First-principles data

Compound & System & Theory & Remark & Result \\
\hline
the gas-phase reaction BMe3(PMe3) → BMe3 + PMe3 & - & ωB97M(2)//PBE0-D3(BJ) & this method missed its lab check & bond dissociation enthalpy at 298 K 71.8 kJ/mol \\
decomposition Al(C₂H₅)Br₂* → Al(C₂H₅)Br* + Br* over Al-terminated γ-TiAl(110) & - & rev-vdW-DF2 & this method puts whole depositions too far uphill & surface reaction energy ΔE, each adsorbate in its own cell 0.09 eV \\
P21/c-phase ZrO₂ with 12.5% of cation sites La, 6.25% of cation sites Ce and 3.12% of O sites vacant to compensate charge & fully relaxed, single Zr₂₆La₄Ce₂O₆₂ SQS & HSE06 on r²SCAN+rVV10 geometries & not checked against measurements; the polar phase is strongly distorted & energy above the polar orthorhombic phase (Pca2_1) 16.6 meV per formula unit \\
Ga-for-Te substitution in a freestanding monolayer of GaTe & - & r²SCAN+rVV10+SOC & such values missed their lab check & (0/-1) acceptor level above the valence band 0.79 eV; (0/-1) acceptor level below the conduction band 0.93 eV; vacuum-referenced (0/-1) charge transition level -4.62 eV \\